HSE12+SOC run on Hf2TiN2 (C2/m) finished: average DOS within approximately ±0.4 eV of the Fermi level = 0.264 states/eV per atom
N12 run on Si6CSn3Ge2 (C2) finished: average DOS within approximately ±0.4 eV of the Fermi level = 0.086 states/eV per atom
BLYP run on SrSnP (P2_1/m) (remark: doubtful) finished: average DOS within approximately ±0.4 eV of the Fermi level = 0.375 states/eV per atom
DFT-LDA run on FeCoGe4 (Cmmm) finished: average DOS within approximately ±0.4 eV of the Fermi level = 0.525 states/eV per atom, spin polarization ratio near the Fermi energy = 6.38 %, largest on-site spin moment = 0.225 Bohr magnetons
GGA-PBEsol run on FrRbSe2S2 (C2/m) finished: average DOS within approximately ±0.4 eV of the Fermi level = 0.459 states/eV per atom, highest Γ-point phonon frequency of the simulation cell = 387.0 cm⁻¹
GGA-PBEsol run on CoMnCr4Se8 (F-43m) (remark: not the ground state) finished: average DOS within approximately ±0.4 eV of the Fermi level = 0.569 states/eV per atom, spin polarization ratio near the Fermi energy = -14.97 %, largest on-site spin moment = 3.927 Bohr magnetons
HSE run on ZrMoTiTe6 (R3) finished: average DOS within approximately ±0.4 eV of the Fermi level = 0.252 states/eV per atom, spin polarization ratio near the Fermi energy = 36.50 %, largest on-site spin moment = 2.124 Bohr magnetons
MS-B86bl run on SnGe7C4 (P3m1), +1% uniaxial strain along [11-20] finished: average DOS within approximately ±0.4 eV of the Fermi level = 0.144 states/eV per atom
optB86b-vdW run on NiAgIn2 (P-3m1) finished: average DOS within approximately ±0.4 eV of the Fermi level = 0.488 states/eV per atom
GGA-PBEsol run on NiPt5Cu4Ga2 (C2/m), at 4 GPa finished: average DOS within approximately ±0.4 eV of the Fermi level = 0.443 states/eV per atom
TM run on Ta2CO (P4/mmm) finished: average DOS within approximately ±0.4 eV of the Fermi level = 0.469 states/eV per atom
WC run on LaNi2P2 (I4/mmm) finished: average DOS within approximately ±0.4 eV of the Fermi level = 0.435 states/eV per atom
revTPSS run on Ti2Nb3Fe (R-3m) finished: average DOS within approximately ±0.4 eV of the Fermi level = 0.893 states/eV per atom
r²SCAN run on Y8Ru2CoNi (P422) finished: average DOS within approximately ±0.4 eV of the Fermi level = 1.004 states/eV per atom, highest Γ-point phonon frequency of the simulation cell = 185.1 cm⁻¹, enthalpy of mixing ΔH_mix from the I422 end members Y4RuCo and Y4RuNi = -1.383 meV/atom
PBEsol+SOC run on Mn3Co (Pm-3m) (remark: doubtful) finished: average DOS within approximately ±0.4 eV of the Fermi level = 1.396 states/eV per atom
HSE run on La3Bi6SbAs2 (C2/m), -0.5% (010) biaxial strain finished: average DOS within approximately ±0.4 eV of the Fermi level = 0.469 states/eV per atom, strain energy = 0.547 meV/atom, average in-plane normal stress (+ tensile, − compressive) = -0.607 GPa
TM run on Ta4Nb3 (P6/mmm) finished: average DOS within approximately ±0.4 eV of the Fermi level = 0.964 states/eV per atom
HSE run on Au3O2 (R-3m) finished: average DOS within approximately ±0.4 eV of the Fermi level = 0.345 states/eV per atom
HSE06+D3(BJ) run on ZrMoS4 (Pm) finished: average DOS within approximately ±0.4 eV of the Fermi level = 0.292 states/eV per atom, highest Γ-point phonon frequency of the simulation cell = 418.0 cm⁻¹
DFT-LDA run on VSSe (P3m1) finished: average DOS within approximately ±0.4 eV of the Fermi level = 0.652 states/eV per atom, spin polarization ratio near the Fermi energy = -7.50 %, largest on-site spin moment = 0.668 Bohr magnetons
rVV10 run on GaSbSeTe2 (Cm) finished: average DOS within approximately ±0.4 eV of the Fermi level = 0.256 states/eV per atom
DFT-LDA run on TaGa (P2_1/m) finished: average DOS within approximately ±0.4 eV of the Fermi level = 0.261 states/eV per atom
GGA-PBEsol run on Zr8CoNi3 (P422) finished: average DOS within approximately ±0.4 eV of the Fermi level = 1.129 states/eV per atom, G_VRH = 25.83 GPa, VRH-averaged elastic modulus E = 72.66 GPa, highest Γ-point phonon frequency of the simulation cell = 217.7 cm⁻¹, enthalpy of mixing ΔH_mix from the I4/mcm end members Zr2Co and Zr2Ni = -0.174 meV/atom, Poisson's ratio (Hill) = 0.407
WC run on RhCd2 (P4/mmm) finished: average DOS within approximately ±0.4 eV of the Fermi level = 0.376 states/eV per atom
AM05 run on V3Ta2MoC6 (P4mm) finished: average DOS within approximately ±0.4 eV of the Fermi level = 0.493 states/eV per atom
GGA-PBEsol run on Sr4Pt (P2/m) finished: average DOS within approximately ±0.4 eV of the Fermi level = 0.770 states/eV per atom
PBEsol+D3(BJ) run on Sr2MgAlIn2 (P1) finished: average DOS within approximately ±0.4 eV of the Fermi level = 0.461 states/eV per atom
r2SCAN+SOC run on Nb6C2ON3 (Cm), +2.4% biaxial strain in the (001) plane, other dimensions held finished: average DOS within approximately ±0.4 eV of the Fermi level = 0.153 states/eV per atom, strain energy = 26.70 meV/atom, average in-plane normal stress (+ tensile, − compressive) = 14.41 GPa
r2SCAN+SOC run on La3GeS2 (Immm) finished: average DOS within approximately ±0.4 eV of the Fermi level = 0.342 states/eV per atom
GGA-PBEsol run on GeSn2 (P3m1), uniaxial ε_[0001] = +4.5%, ε⊥ = 0 finished: average DOS within approximately ±0.4 eV of the Fermi level = 0.182 states/eV per atom, strain energy = 15.40 meV/atom, uniaxial stress σ (positive in tension) = 3.355 GPa
r2SCAN+rVV10 run on V2MoTi (Immm) finished: average DOS within approximately ±0.4 eV of the Fermi level = 1.559 states/eV per atom
DFT-LDA run on CaZn2GaAl (F222) finished: average DOS within approximately ±0.4 eV of the Fermi level = 0.320 states/eV per atom